According to r²SCAN+rVV10, the etch step (*Si)2(*SiCl)SiCl + H2O(g) + H2O(g) → (*Si)2(*SiCl)Si(OH) + HCl(g) + H2O(g) (H2O replacing Cl, with a second H2O as the proton's relay) on Cl-Si(100) surface (2×1, 1 Cl on each dimer atom) (simulation cell of 1.18 nm²) has a length of the new silicon–oxygen bond in the reaction product of 1.64 Å. According to r²SCAN+rVV10, the reaction O-H* + Si(nPr)Cl3 → O-Si(nPr)Cl2* + HCl (Si(nPr)Cl3 = trichloro(propyl)silane) on methylated amorphous SiO2 (a model of SiOCH), with 2.8 Si-CH3 and 1.4 OH per nm² (1.45 nm² cell) (remark: one patch of a glass that a learned potential made; the slab may have a lower form) has a d_Si-O (new bond, product state) of 1.62 Å.